Simulation summary

Crystal  Symmetry  Theory  Remark  Result
tetragonal ordered Ta₀.₆Nb₀.₄  I4/mmm, #139  r2SCAN+SOC  doubtful: it includes the strain energy of another functional's geometry  E_f 0.0 eV atom⁻¹
Hf3ZrTa2N6  C2  PET-OMAD-S (machine-learned potential)  doubtful: the cell and its end members may not have kept one structure  mixing energy relative to Hf₂TaN₃ and Zr₂TaN₃ in the Immm structure -3.562 meV per atom
tetragonal MoNi₂Ga  P4/mmm, #123  r2SCAN+SOC  -  density of states within about 0.2 eV of the Fermi energy 0.825 states/eV per atom
tetragonal PbSiO₄  I-4, #82  mBEEF  -  E_f -1.9 eV atom⁻¹
L12 NiAu₃  Pm-3m, #221  PBEsol  doubtful  density of states within about 0.2 eV of the Fermi energy 0.614 states/eV per atom; average v_F 4.746 10⁵ m/s
rhombohedral In₂Al₃N₃P₂  R3m, #160  PBEsol  -  K_0 108 GPa
tetragonal InGa₂As₃  I-4m2, #119  GW (G0W0@HSE06)  -  calculated E_gap 1.1 eV
cubic MgRuCuSi  F-43m, #216  r²SCAN  -  bulk resistivity at room temperature 15 μΩ cm